r²SCAN run on Pd2Si (P-62m), Nb_Pd, lowest of the nonequivalent sites, elemental-reference or zero-vacancy-energy bounds for the rich limits, equilibrium with other compounds disregarded (remark: not checked against measurements) finished: solution energy (Pd-rich, Nb from bulk Nb) = 0.85 eV, solution energy (Si-rich, Nb from bulk Nb) = -0.19 eV
optB86b-vdW on r2SCAN geometries run on NbAl3 (I4/mmm), Ti on Nb's site (remark: not checked against measurements) finished: solution energy (against bulk Ti and bulk Nb) = 0.12 eV
RPBE on r2SCAN geometries run on NbSi2 (P6222), Ni_Nb (remark: not checked against measurements) finished: solution energy (against bulk Ni and bulk Nb) = 2.25 eV
optB86b-vdW on r2SCAN geometries run on Hf (P63/mmc), Na_Hf (remark: not checked against measurements) finished: solution energy (against bulk Na) = 1.82 eV
r²SCAN run on ZrC (Fm-3m), Zn_Zr (remark: not checked against measurements) finished: solution energy (against bulk Zn and bulk Zr) = 6.60 eV
r²SCAN run on W2N (I41/amd), Pd_i (remark: not checked against measurements; the host's order may not be its lowest; the ideal crystal is unstable in this method; a lower, disordered structure isn't counted) finished: solution energy (against bulk Pd) = 5.63 eV
r²SCAN run on an extra Pt atom in amorphous Ta50C25N25, relaxed from the largest voids, mean over sites (remark: not checked against measurements; a learned potential made the glass; the glass settled further at some sites; an estimate, as the glass settled further at some sites) finished: solution energy (against bulk Pt) = 0.28 eV
optB86b-vdW on r2SCAN geometries run on ZrB2 (P6/mmm), Cd on B's site, rich limits set by the pure elements or spontaneous vacancies, ignoring other compounds (remark: not checked against measurements; may not be converged with the cell's size) finished: solution energy (Zr-rich, Cd from bulk Cd) = 4.70 eV, solution energy (B-rich, Cd from bulk Cd) = 6.27 eV
r²SCAN run on Ti2AlN (P63/mmc), Ge_Ti (remark: not checked against measurements) finished: solution energy (against bulk Ge and bulk Ti) = 3.78 eV
r²SCAN run on VN (P-6m2), Ta_V, chemical-potential range limited by precipitation of the pure elements or by vacancies forming spontaneously, without other compounds as competing phases (remark: not checked against measurements) finished: solution energy (V-rich, Ta from bulk Ta) = 0.49 eV, solution energy (N-rich, Ta from bulk Ta) = -2.22 eV
HSE06 on r2SCAN geometries run on an extra Ag atom in amorphous silicon oxycarbide with 9% C and no H, charge 0, mean over cells' lowest sites (remark: not checked against measurements; the glass is a bond-switching model) finished: solution energy (against a free Ag atom) = 0.13 eV
HSE06 on r2SCAN geometries run on an extra Ir atom in amorphous SiO2 of ordinary density, built by bond switching, charge 0, mean over cells' lowest sites (remark: not checked against measurements; the glass is a bond-switching model) finished: solution energy (against a free Ir atom) = -1.89 eV
PBEsol on r2SCAN geometries run on ZrSi2 (Cmcm), V on Zr's site, rich limits set by the pure elements or spontaneous vacancies, ignoring other compounds (remark: not checked against measurements) finished: solution energy (Zr-rich, V from bulk V) = 1.87 eV, solution energy (Si-rich, V from bulk V) = -0.40 eV
r2SCAN+rVV10 on r2SCAN geometries run on an extra Ir atom in amorphous Hf2Si2O5N2, charge +2, Fermi level at mid-gap, mean over cells' lowest sites (remark: not checked against measurements; a learned potential made the glass) finished: solution energy (against bulk Ir) = 3.86 eV, solution energy (against a free Ir atom) = -3.71 eV
PBEsol on r2SCAN geometries run on Ni3Si (Pm-3m), Co_Ni (remark: not checked against measurements) finished: solution energy (against bulk Co and bulk Ni) = 0.34 eV
RPBE on r2SCAN geometries run on Ti2AlC (P63/mmc), Pd_i (remark: not checked against measurements) finished: solution energy (against bulk Pd) = -0.17 eV